Calculated properties

| Compound | Case | Theory | Remark | Result |
|---|---|---|---|---|
| bare Ru(0001) slab | reaction Al(iBu)3 → C12H26Al* + H* (by C-H scission; Al(iBu)3 = triisobutylaluminium) at a full inhibitor layer of butanethiol (bound by BuSH → C4H9S* + ½ H2; 5.7 per nm²), less one molecule per cell,, lateral cell area 1.57 nm², under 10 Pa of gas | transition-state theory on r2SCAN+rVV10 | not checked against measurements; an unconfirmed saddle; assumes that the H is carried off; with estimated vibrations | log10 of the net rate per site in s⁻¹ at 150 °C, ignoring competing reactions -1.7; log10 of the net rate per site in s⁻¹ at 250 °C, ignoring competing reactions -1.9; log10 of the net rate per site in s⁻¹ at 350 °C, ignoring competing reactions -2.0 |
| amorphous SiO2 with 4.1 OH per nm² | reaction O-[C5H10F3Si]* + HfCl4 → O-HfCl3* + [C5H10F3Si]Cl at a full inhibitor layer of (dimethylamino)dimethyl(3,3,3-trifluoropropyl)silane (bound by SiMe2(C2H4CF3)(NMe2) + H* → SiC5H10F3* + C2H7N; 2.1 per nm²), less one molecule per cell,, 1.45 nm² cell, gas at 10 Pa | transition-state theory on optB88-vdW//r2SCAN+rVV10 | not checked against measurements; one patch of a glass that a learned potential made; the slab has a lower form; with estimated vibrations | log10 of the net rate per site in s⁻¹ at 150 °C, ignoring competing reactions -3.9; log10 of the net rate per site in s⁻¹ at 250 °C, ignoring competing reactions -3.3; log10 of the net rate per site in s⁻¹ at 350 °C, ignoring competing reactions -2.9 |
| amorphous Al2O3 with 7.2 OH per 100 Å² of surface | reaction O-H* + AlMe2(OiPr) → O-AlMe2* + iPrOH (AlMe2(OiPr) = isopropoxodimethylaluminium) at a full inhibitor layer of aniline (bound by aniline + OH* → C6H6N* + H2O; 4.5 per nm²), less one molecule per cell,, lateral cell area 1.11 nm², under 10 Pa of gas | transition-state theory on ωB97M-V//r2SCAN+rVV10 | not checked against measurements; from a constrained structure, not a true saddle; one patch of a glass that a learned potential made; the slab has a lower form; the top may be a constrained point on the way into the layer; with estimated vibrations | log10 of the net rate per site in s⁻¹ at 150 °C, ignoring competing reactions -5.7; log10 of the net rate per site in s⁻¹ at 250 °C, ignoring competing reactions -5.7; log10 of the net rate per site in s⁻¹ at 350 °C, ignoring competing reactions -5.8 |
| bare W(110) slab | reaction Ta(NtBu)(NMe2)3 → Ta(NtBu)(NMe2)2* + NMe2* (Ta(NtBu)(NMe2)3 = (tert-butylimido)tris(dimethylamido)tantalum) at a full inhibitor layer of aniline (bound by aniline → C6H6N* + ½ H2; 2.7 per nm²), less one molecule per cell,, lateral cell area 1.48 nm², under 10 Pa of gas | transition-state theory on rev-vdW-DF2//r2SCAN+rVV10 | not checked against measurements; its electronic state is in doubt; the product can fall back, so it assumes a further step that takes 1 s; with estimated vibrations | log10 of the net rate per site in s⁻¹ at 150 °C, ignoring competing reactions -10.2; log10 of the net rate per site in s⁻¹ at 250 °C, ignoring competing reactions -11.9; log10 of the net rate per site in s⁻¹ at 350 °C, ignoring competing reactions -13.0 |
| O-MoO2Br*-bearing amorphous WO3 surface (4.1 OH per nm², representing native WOx) formed by O-H* + MoO2Br2 → O-MoO2Br* + HBr | reaction MoO2Br* + H2 → MoHO2* + HBr, lateral cell area 1.46 nm², under 10 Pa of gas | transition-state theory on rev-vdW-DF2//r2SCAN+rVV10 | not checked against measurements; one patch of a glass that a learned potential made | log10 of the net rate per site in s⁻¹ at 150 °C, ignoring competing reactions -9.5; log10 of the net rate per site in s⁻¹ at 250 °C, ignoring competing reactions -7.1; log10 of the net rate per site in s⁻¹ at 350 °C, ignoring competing reactions -5.6; log10 of the net rate per site in s⁻¹ at 450 °C, ignoring competing reactions -4.4 |
| amorphous HfO2 with 6.7 OH per 100 Å² of surface | reaction MoO2Cl2 → MoO2Cl* + Cl* at a full inhibitor layer of bis(dimethylamino)dimethylsilane (bound by SiMe2(NMe2)2 + H* → SiC4H12N* + C2H7N; 1.7 per nm²), lateral cell area 1.19 nm², under 10 Pa of gas | transition-state theory on rev-vdW-DF2//r2SCAN+rVV10 | not checked against measurements; from a constrained structure, not a true saddle; in the adsorbed product the ligand only bridges to the surface; no saddle was found; one patch of a glass that a learned potential made; the product can fall back, so it assumes a further step that takes 1 s; with estimated vibrations | log10 of the net rate per site in s⁻¹ at 250 °C, ignoring competing reactions -2.7; log10 of the net rate per site in s⁻¹ at 400 °C, ignoring competing reactions -5.2; log10 of the net rate per site in s⁻¹ at 550 °C, ignoring competing reactions -6.7 |
| (2×1) oxygen-covered Mo(110) surface (½ ML in threefold sites) | reaction [C4H9S]* + Hf(NMe2)4 → NMe2* + [C4H9S]Hf(NMe2)3 (Hf(NMe2)4 = tetrakis(dimethylamido)hafnium) at a full inhibitor layer of butanethiol (bound by BuSH → C4H9S* + ½ H2; 5.0 per nm²), less one molecule per cell,, lateral cell area 1.82 nm², under 10 Pa of gas | transition-state theory on rev-vdW-DF2//r2SCAN+rVV10 | not checked against measurements; a higher saddle may lie on the way; an inhibitor lifts off the surface, over an unknown barrier; from a constrained structure, not a true saddle; the reference layer relaxed to a lower form; the separated products may be too high; with estimated vibrations | log10 of the net rate per site in s⁻¹ at 150 °C, ignoring competing reactions -40.8; log10 of the net rate per site in s⁻¹ at 250 °C, ignoring competing reactions -34.4; log10 of the net rate per site in s⁻¹ at 350 °C, ignoring competing reactions -30.1 |
| bare Cu(110) slab | reaction Ru(EtCp)2 → Ru(EtCp)* + EtCp* (Ru(EtCp)2 = bis(ethylcyclopentadienyl)ruthenium) at a full inhibitor layer of (dimethylamino)trimethylsilane (bound by SiMe3(NMe2) → SiC5H14N* + ½ H2; 1.9 per nm²), lateral cell area 1.08 nm², under 10 Pa of gas | transition-state theory on r2SCAN+rVV10 | not checked against measurements; a surface atom is drawn up, over an unknown barrier; from a constrained structure, not a true saddle; the final products' energy is unknown; the inhibitors move aside, over an unknown barrier; with estimated vibrations | log10 of the net rate per site in s⁻¹ at 150 °C, ignoring competing reactions -38.4; log10 of the net rate per site in s⁻¹ at 250 °C, ignoring competing reactions -31.2; log10 of the net rate per site in s⁻¹ at 350 °C, ignoring competing reactions -26.3 |
| β-Si3N4(0001) slab with coverages of 6.0 nm⁻² for Si-H and 6.0 nm⁻² for NH | reaction Si-H* + Ru(EtCp)2 → Si-Ru(EtCp)* + EtCpH (Ru(EtCp)2 = bis(ethylcyclopentadienyl)ruthenium), lateral cell area 1.50 nm², under 10 Pa of gas | transition-state theory on rev-vdW-DF2//r2SCAN+rVV10 | this method missed its lab check on sticking probabilities | log10 of the net rate per site in s⁻¹ at 150 °C, ignoring competing reactions -23.8; log10 of the net rate per site in s⁻¹ at 250 °C, ignoring competing reactions -19.5; log10 of the net rate per site in s⁻¹ at 350 °C, ignoring competing reactions -16.5; log10 of the net rate per site in s⁻¹ at 450 °C, ignoring competing reactions -14.3 |
| model of the native oxide film on cobalt, wurtzite CoO(0001) with bridging OH at a surface density of 5.7 nm⁻² | reaction O-[C6H11]* + MoO2Cl2 → O-MoOCl2(O[C6H11])* at a full inhibitor layer of 3-hexyne (bound by hexyne + H* → C6H11*; 2.8 per nm²), less one molecule per cell,, lateral cell area 1.40 nm², under 10 Pa of gas | transition-state theory on HSE06-D3(BJ)//r2SCAN+rVV10 | not checked against measurements; an unconfirmed saddle; its electronic state is in doubt; other bonds change too; the product can fall back, so it assumes a further step that takes 1 s; with estimated vibrations | log10 of the net rate per site in s⁻¹ at 250 °C, ignoring competing reactions -11.4; log10 of the net rate per site in s⁻¹ at 400 °C, ignoring competing reactions -7.7; log10 of the net rate per site in s⁻¹ at 550 °C, ignoring competing reactions -7.6 |
| clean (100) surface of TiN | reaction [C2H6N]* + Mo(CO)6 → [C2H6N]Mo(CO)5* + CO at a full inhibitor layer of bis(dimethylamino)dimethylsilane (bound by SiMe2(NMe2)2 → SiC4H12N* + C2H6N*; 1.1 per nm²), lateral cell area 1.78 nm², under 10 Pa of gas | transition-state theory on rev-vdW-DF2//r2SCAN+rVV10 | not checked against measurements; an unconfirmed saddle; other bonds change too; with estimated vibrations | log10 of the net rate per site in s⁻¹ at 150 °C, ignoring competing reactions -23.3; log10 of the net rate per site in s⁻¹ at 250 °C, ignoring competing reactions -19.4; log10 of the net rate per site in s⁻¹ at 350 °C, ignoring competing reactions -16.7 |
| bare Pt(111) slab | reaction MoCl5 → MoCl4* + Cl* at a full inhibitor layer of pyridine (bound by pyridine → C5H4N* + ½ H2; 4.2 per nm²), less one molecule per cell,, lateral cell area 1.67 nm², under 10 Pa of gas | transition-state theory on optB88-vdW//r2SCAN+rVV10 | not checked against measurements; an unconfirmed saddle; its electronic state is in doubt; the inhibitors move aside, over an unknown barrier; the product can fall back, so it assumes a further step that takes 1 s; with estimated vibrations | log10 of the net rate per site in s⁻¹ at 250 °C, ignoring competing reactions 1.0; log10 of the net rate per site in s⁻¹ at 400 °C, ignoring competing reactions -0.6; log10 of the net rate per site in s⁻¹ at 550 °C, ignoring competing reactions -2.9 |
| Si(100)-(2×1) surface with one NH2 and one H per dimer and all NH2 groups aligned on one side of the row | reaction Si-H* + Ru(dmbd)(CO)3 → Si-Ru(CO)3(dmbd·H)* (Ru(dmbd)(CO)3 = tricarbonyl(2,3-dimethylbutadiene)ruthenium), lateral cell area 1.18 nm², under 10 Pa of gas | transition-state theory on ωB97M-V//r2SCAN+rVV10 | r2SCAN+rVV10 missed its lab check on sticking probabilities; the product can fall back, so it assumes a further step that takes 1 s; the saddle may be that of another motion; with estimated vibrations | log10 of the net rate per site in s⁻¹ at 150 °C, ignoring competing reactions -14.7; log10 of the net rate per site in s⁻¹ at 250 °C, ignoring competing reactions -12.4; log10 of the net rate per site in s⁻¹ at 350 °C, ignoring competing reactions -12.4; log10 of the net rate per site in s⁻¹ at 450 °C, ignoring competing reactions -12.7 |
| amorphous MoO3 slab with a surface OH density of 4.1 per nm², modeling the native oxide on molybdenum | reaction [C4H9S]* + Ru(tmm)(CO)3 → [C4H9S]Ru(tmm)(CO)2* + CO (Ru(tmm)(CO)3 = tricarbonyl(trimethylenemethane)ruthenium) at a full inhibitor layer of butanethiol (bound by BuSH + OH* → C4H9S* + H2O; 4.1 per nm²), lateral cell area 1.46 nm², under 10 Pa of gas | transition-state theory on optB88-vdW//r2SCAN+rVV10 | not checked against measurements; from a constrained structure, not a true saddle; one patch of a glass that a learned potential made; with estimated vibrations | log10 of the net rate per site in s⁻¹ at 150 °C, ignoring competing reactions -16.5; log10 of the net rate per site in s⁻¹ at 250 °C, ignoring competing reactions -13.3; log10 of the net rate per site in s⁻¹ at 350 °C, ignoring competing reactions -11.0 |
| bare Ta(110) slab | reaction Hf(NMe2)4 → C8H23HfN4* + H* (by C-H scission; Hf(NMe2)4 = tetrakis(dimethylamido)hafnium), lateral cell area 1.23 nm², under 10 Pa of gas | transition-state theory on r2SCAN+rVV10 | this method missed its lab check on sticking probabilities | log10 of the net rate per site in s⁻¹ at 150 °C, ignoring competing reactions 4.1; log10 of the net rate per site in s⁻¹ at 250 °C, ignoring competing reactions 4.1; log10 of the net rate per site in s⁻¹ at 350 °C, ignoring competing reactions 4.0; log10 of the net rate per site in s⁻¹ at 450 °C, ignoring competing reactions 4.0 |
| hydroxylated m-ZrO2(-111) surface (4.5 bridging OH/nm²) | reaction Ru(acac)2(CO)2 → Ru(acac)2(CO)* + CO (Ru(acac)2(CO)2 = bis(acetylacetonato)dicarbonylruthenium), lateral cell area 1.33 nm², under 10 Pa of gas | transition-state theory on r2SCAN+rVV10 | this method missed its lab check on sticking probabilities; crowded by its periodic images; includes a rearrangement of the surface; the adsorbed molecule has a nearly broken bond; with estimated vibrations | log10 of the net rate per site in s⁻¹ at 150 °C, ignoring competing reactions -19.3; log10 of the net rate per site in s⁻¹ at 250 °C, ignoring competing reactions -13.0; log10 of the net rate per site in s⁻¹ at 350 °C, ignoring competing reactions -9.7; log10 of the net rate per site in s⁻¹ at 450 °C, ignoring competing reactions -8.7 |